Simulation summary

Calculations on anti-ReO3 copper nitride (uniaxially strained by -1.2% along [001]) with DFT-HSE06 yield a calculated band gap E$_g$ of 0.84 eV. Experiment gives unstrained Cu3N (Pm-3m) a band gap of 1.75 eV.
Calculations on tetragonal SrAl$_2$ZrO$_6$ (P4/mmm, #123) with PW91 yield a calculated band gap E$_g$ of 1.69 eV.